formula; system; functional; remark; valence band maximum relative to the vacuum above [eV]; conduction band minimum relative to the vacuum above [eV]
a parallel bilayer of WSe2 in AbA BcB stacking; at -1% biaxial strain, sites lettered from the bottom, anions in capitals; LDA; not checked against measurements; -5.328; -3.977